First-principles data

- MgSc6Sn [P-6m2]: HISS atomic volume 23.8 Å3/atom
- Fe11Si5 [Pm-3m, no. 221], indium at the silicon position (In_Si) (site 3 of 3), 1 in 10: GGA-PBEsol cell length a 5.549 Å, mean distance between the dopant and its 8 nearest neighbours 2.507 Å, relative change in mean atomic volume 2.564 %
- TcKRb2O4 [I-4, no. 82]: GGA-PBEsol GH 11.64 GPa, Hill-averaged Young's modulus 31.05 GPa, c11 74.85 GPa, c12 25.30 GPa, c13 22.80 GPa
- (11-20) zinc cyanamide surface [R-3m, no. 166], 9.7 Å film: HSE surface formation energy 0.37 J/m²
- (11-20) Ni2Co2Fe3 surface [R3m, no. 160], 3.7 Å film: GGA-PBEsol workfunction 4.38 eV
- Pt2CoCr [P4/mmm, no. 123]: r²SCAN (remark: doubtful: the cell isn't fully relaxed) density of states within about 0.4 eV of the Fermi energy 0.793 states/eV per atom, spin polarization around the Fermi energy 21.74 %, GH 56.84 GPa, Hill-averaged Young's modulus 153.1 GPa, c11 163.7 GPa, c12 151.2 GPa
- AlGa3In3As7 [Cm, no. 8], zinc at the gallium position (Zn_Ga) (site 2 of 3), 1 in 9: r²SCAN cell length a 18.10 Å, lattice parameter b 4.124 Å, c-axis lattice parameter 10.13 Å, mean distance between the dopant and its 4 nearest neighbours 2.463 Å, relative change in mean atomic volume -0.190 %
- FePt2Ni [P4/mmm], Cd substituting for Fe, 1 in 8: GGA-PBEsol substitution energy E_sub 0.05 eV